First-principles data

Ti3TaCo8 (space group P-4m2)
functional: DFT (PBEsol)
density of states within about 0.4 eV of the Fermi energy: 1.404 states/eV per atom
spin polarization ratio near the Fermi energy: -6.27 %
maximum atom-resolved spin moment: 0.202 μ_B

La2Co (space group R-3m)
functional: SOGGA
density of states within about 0.4 eV of the Fermi energy: 0.943 states/eV per atom

TaMoN (space group P4/nmm), Sb_Mo center, 1 in 8
functional: AM05
density of states within about 0.4 eV of the Fermi energy: 0.304 states/eV per atom

EuCuGa3 (space group I4mm), Si_Ga center (5-fold site), 1 in 15
functional: DFT (PBEsol)
remark: not the ground state
density of states within about 0.4 eV of the Fermi energy: 1.526 states/eV per atom
spin polarization ratio near the Fermi energy: 77.97 %
total spin moment m_s of the cell: 34.12 μ_B
maximum atom-resolved spin moment: 6.700 μ_B

Hf2RuGe2 (space group P4/mbm)
functional: DFT (r2SCAN)
density of states within about 0.4 eV of the Fermi energy: 0.354 states/eV per atom

Pt4Sn (space group C2/c), neutral Pt vacancy (11-fold site), 30-atom cell
functional: DFT (r2SCAN)
density of states within about 0.4 eV of the Fermi energy: 0.569 states/eV per atom

In3Ga3N4As2 (space group Cm)
functional: DFT (PBEsol)
density of states within about 0.4 eV of the Fermi energy: 0.092 states/eV per atom

hexagonal FeGe, Rh_Ge center (site 2 of 2), 1 in 18
functional: DFT (PBEsol)
density of states within about 0.4 eV of the Fermi energy: 0.800 states/eV per atom
spin polarization ratio near the Fermi energy: -49.49 %
total spin moment m_s of the cell: 25.2 μ_B
maximum atom-resolved spin moment: 1.480 μ_B

Ta2Mn3Ni (space group P63/mmc)
functional: DFT (r2SCAN)
density of states within about 0.4 eV of the Fermi energy: 0.871 states/eV per atom

Mg14MnBi (space group P-6m2), Mn_Mg× center (next to 10 Mg and 2 Mn), 32-atom cell
functional: HSE03
density of states within about 0.4 eV of the Fermi energy: 0.410 states/eV per atom
spin polarization ratio near the Fermi energy: -10.59 %
maximum atom-resolved spin moment: 4.595 μ_B

TiMo3C2N2 (space group P-6m2), V_Mo× center (next to 3 C and 3 N), 32-atom cell
functional: DFT (LDA)
density of states within about 0.4 eV of the Fermi energy: 0.425 states/eV per atom

RhAg2F8 (space group C2/m)
functional: DFT (PBEsol)
density of states within about 0.4 eV of the Fermi energy: 0.642 states/eV per atom
spin polarization ratio near the Fermi energy: -32.58 %
maximum atom-resolved spin moment: 0.771 μ_B

Y4RhAl (space group F-43m), Au_Rh center, 1 in 4
functional: DFT (r2SCAN)
density of states within about 0.4 eV of the Fermi energy: 0.831 states/eV per atom

La6NSe3S2 (space group C2/m), V_La× center (site 1 of 2), 36-atom cell
functional: hybrid DFT (HSE06)
density of states within about 0.4 eV of the Fermi energy: 0.321 states/eV per atom

Sc2HfRu3 (space group P-3m1), Pd_Ru center (next to 1 Hf and 7 Sc), 1 in 18
functional: BEEF-vdW
density of states within about 0.4 eV of the Fermi energy: 0.574 states/eV per atom

Sr3Pd4Sb4 (space group Immm), neutral Pd interstitial, 33-atom cell
functional: r²SCAN+SOC
density of states within about 0.4 eV of the Fermi energy: 0.418 states/eV per atom

ZrPtSe2Te2 (space group P3m1), Sb_Se center (next to 3 Zr), 1 in 8
functional: rVV10
density of states within about 0.4 eV of the Fermi energy: 0.270 states/eV per atom

Sc5Sb3S (space group P63/mcm), In_Sc center (8-fold site), 10% In
functional: DFT (LDA)
density of states within about 0.4 eV of the Fermi energy: 0.735 states/eV per atom

CaCo3B2 (space group P6/mmm)
functional: HLE17
density of states within about 0.4 eV of the Fermi energy: 0.417 states/eV per atom

Pt3Ag5 (space group P4/mmm)
functional: hybrid DFT (HSE06)
remark: doubtful
density of states within about 0.4 eV of the Fermi energy: 0.548 states/eV per atom

Mn2Rh9Cu (space group P4/mmm), Mn_Cu× center, 48-atom cell
functional: DFT (r2SCAN)
density of states within about 0.4 eV of the Fermi energy: 1.235 states/eV per atom
spin polarization ratio near the Fermi energy: 33.24 %
maximum atom-resolved spin moment: 3.867 μ_B

paramontroseite VO2, Fe_V center, 1 in 8
functional: WC
density of states within about 0.4 eV of the Fermi energy: 0.605 states/eV per atom
spin polarization ratio near the Fermi energy: 34.90 %
total spin moment m_s of the cell: 9.248 μ_B
maximum atom-resolved spin moment: 3.374 μ_B

PtNiAl3 (space group P3m1), Fe substituting for Pt, 1 in 6
functional: optB88-vdW
density of states within about 0.4 eV of the Fermi energy: 0.311 states/eV per atom

VRuCoPt (space group Pmmm)
functional: DFT (r2SCAN)
density of states within about 0.4 eV of the Fermi energy: 0.729 states/eV per atom